## AgGa3Sn [P21/m]
DFT (r2SCAN) results
formation energy: 0.09 eV per atom

## Ca8PdAu2 [C2/m]
DFT (r2SCAN) results
mean Bader basin volume (Ca): 19.3 Å³
mean Bader basin volume (Pd): 62.1 Å³
mean Bader basin volume (Au): 57.9 Å³

## Sc$_5$Sb$_2$P [Pnma, orthorhombic]
DFT (r2SCAN) results
net magnetic moment: 0.00 μB per atom

## LaY$_2$SnC [P4/mmm, tetragonal]
DFT (r2SCAN) results
absorption of a small sphere in water (400 to 700 nm): 13 μm²/μm³
absorption of a small sphere in water (700 to 1350 nm): 6.4 μm²/μm³

## NiGaSi [P4/nmm, tetragonal]
DFT (r2SCAN) results
permittivity at 633 nm (ε1): -0.33
permittivity at 633 nm (ε2): 7.2

## Rb3AgNi2F9 [C2/m]
r²SCAN+U results
field gradient Vzz (Ag): -19.1 ×10²¹ V/m²
field gradient's asymmetry (Ag): 0.01
field gradient Vzz (Ni): -1.72 ×10²¹ V/m²
field gradient's asymmetry (Ni): 0.01
quadrupole coupling size (Ni): 6.73 MHz
highest NQR line (Ni): 3.37 MHz

## Co(BF$_4$)F [C2/c, monoclinic]
r²SCAN+U results
elastic constant (C11): 36.8 GPa
elastic constant (C12): 22.3 GPa
elastic constant (C13): 18.9 GPa
elastic constant (C22): 35.7 GPa
elastic constant (C23): 6.3 GPa
elastic constant (C33): 56.4 GPa

## magnetoplumbite-type strontium hexaaluminate
DFT (r2SCAN) results
electron density of states mass: 0.45 m_e
effective density of conduction states at 300 K: 7.7e+18 per cm³
distance to the next conduction band: 0.07 eV
hole mass: 1.8 m_e
hole density of states mass: 2.6 m_e
effective density of valence states at 300 K: 1.1e+20 per cm³

## Ca$_3$Ta$_2$O$_8$ [Cmce, orthorhombic]
DFT (r2SCAN) results
gap slope with pressure: 39.3 meV/GPa
calculated gap slope with log volume: -3.39 eV
calculated least direct gap slope with log volume: -3.39 eV
hydrostatic bulk modulus: 86.4 GPa

## Sr2FeCrAsO3 [P4/nmm]
DFT (r2SCAN) results
electron density of states mass: 2.0 m_e
effective density of conduction states at 300 K: 7e+19 per cm³
distance to the next conduction band of its spin: 0.07 eV
hole mass: 1.1 m_e
hole density of states mass: 1.4 m_e
effective density of valence states at 300 K: 4.3e+19 per cm³

## Ba$_2$NdInS$_5$ [Cmc2$_1$, orthorhombic]
r²SCAN+rVV10 shifted to the HSE06 gap results
refractive index at long wavelengths: 2.33
electronic permittivity: 5.45
refractive index at 589 nm: 2.47
birefringence at long wavelengths: 0.045
birefringence at 589 nm: 0.055
onset of direct absorption at 1 per μm: 2.71 eV

## Cs$_2$CdP$_2$O$_7$ [Pnma, orthorhombic]
DFT (r2SCAN) results
electron mass (along b): 0.46 m_e
electron mass (along c): 0.49 m_e
electron mass (along a): 0.74 m_e

## (H$_3$O)Br·2H$_2$O [P1, triclinic]
r²SCAN+rVV10 results
volume: 10.2 Å³ per atom

## Pd8Bi2Se [Immm]
DFT (r2SCAN) results
mean Bader charge (Pd): -0.14 e
mean Bader charge (Bi): 0.60 e
mean Bader charge (Se): -0.09 e

## SrAg$_2$S$_2$ [P$\bar{3}$m1, trigonal]
DFT (r2SCAN) results
hole mass (in the ab plane): 0.93 m_e
hole mass (along c): 1.3 m_e

## La3Mg2Zn [Cmmm]
DFT (r2SCAN) results
electrons per atom (filled shells, La 5d): 2.7
band centre from the Fermi level (filled shells, La 5d): -1.22 eV
electrons per atom (filled shells, La 4f): 0.1
band centre from the Fermi level (filled shells, La 4f): -0.72 eV
electrons per atom (filled shells, Zn 3d): 9.9
band centre from the Fermi level (filled shells, Zn 3d): -7.09 eV

## NaLiMnCl6 [P312]
r²SCAN+U results
electron mass (in the ab plane): 6.4 m_e
electron mass (along c): 2.6 m_e

## Ca(OH)$_2$ (calcium hydroxide) [C2/c, monoclinic]
hybrid DFT (HSE06) results
calculated band gap: 6.25 eV

## TlCoPaSe$_3$ [Cmcm, orthorhombic]
r²SCAN+rVV10 results
field gradient Vzz (Tl): 3.42 ×10²¹ V/m²
field gradient's asymmetry (Tl): 0.29
field gradient Vzz (Co): 4.93 ×10²¹ V/m²
field gradient's asymmetry (Co): 0.36
quadrupole coupling size (Co): 50.1 MHz
highest NQR line (Co): 10.6 MHz

## Pd2AuTe4 [C2/m, monoclinic]
r²SCAN+rVV10 results
reflectance (450 nm): 60 %
reflectance (550 nm): 69 %
reflectance (633 nm): 71 %
reflectance (650 nm): 71 %

## Bi2CoSbO8 [Cmmm], 121Sb Mössbauer spectrum
DFT (r2SCAN) results
isomer shift against InSb (Sb): 7.06 mm/s
quadrupole coupling (Sb): 2.77 mm/s
field gradient Vzz (Sb): -6.32 ×10²¹ V/m²
field gradient's asymmetry (Sb): 0.23

## LiFePtO$_4$ [Imma, orthorhombic]
r²SCAN+U results
Neel temperature: 36 K
mean field temperature: 90 K
Curie Weiss temperature: 55 K
magnon bandwidth: 20 meV
fastest magnon speed: 1.4 km/s
slowest magnon speed: 0.50 km/s

## Tl$_2$CrNp$_2$S$_6$ [C2/m, monoclinic]
r²SCAN+rVV10 results
nearest neighbours (Cr–S): 2.48 Å
nearest neighbours (Np–S): 2.72 Å
nearest neighbours (Tl–S): 3.15 Å

## VZn5 [Cmmm]
DFT (r2SCAN) results
field gradient Vzz (V): -1.18 ×10²¹ V/m²
field gradient's asymmetry (V): 0.45
quadrupole coupling size (V): 1.48 MHz
highest NQR line (V): 0.311 MHz

## MnCo2Sn3 [Cmmm]
DFT (r2SCAN) results
electrons per atom (filled shells, Mn 3d): 5.8
band centre from the Fermi level (filled shells, Mn 3d): -2.71 eV
electrons per atom (filled shells, Co 3d): 8.0
band centre from the Fermi level (filled shells, Co 3d): -1.98 eV
electrons per atom (filled shells, Sn 5s): 1.5
band centre from the Fermi level (filled shells, Sn 5s): -7.95 eV

## LaY$_2$Mg$_3$Ir$_3$ [Amm2, orthorhombic]
DFT (r2SCAN) results
interband ε2 (3 eV): 15
interband ε2 (5 eV): 7.3

## V3O4F2 [Pmn21]
r²SCAN+U results
bulk modulus: 191 GPa

## BaV$_2$O$_2$F$_8$ [P$\bar{1}$, triclinic]
r²SCAN+rVV10 results
elastic constant (C24): 2.6 GPa
elastic constant (C25): -6.7 GPa
elastic constant (C26): 7.4 GPa
elastic constant (C34): 6.1 GPa
elastic constant (C35): 1.7 GPa
elastic constant (C36): -2.5 GPa

## ScHf$_2$Pt$_9$ [P4/mmm, tetragonal]
DFT (r2SCAN) results
formation energy: -1.16 eV per atom

## Sc$_6$MnCo$_5$ [Immm, orthorhombic]
DFT (r2SCAN) results
volume: 16.1 Å³ per atom

## Hf2Rh4Pd2B [I4/mmm]
DFT (r2SCAN) results
wavelength (dip in reflectance): 540 nm
reflectance (dip in reflectance): 52 %

## CaAg$_4$F$_7$ [P$\bar{1}$, triclinic]
hybrid DFT (HSE06) results
sizes of the largest moments within atomic spheres (Ag): 0.31 μB
sizes of the largest moments within atomic spheres (F): 0.11 μB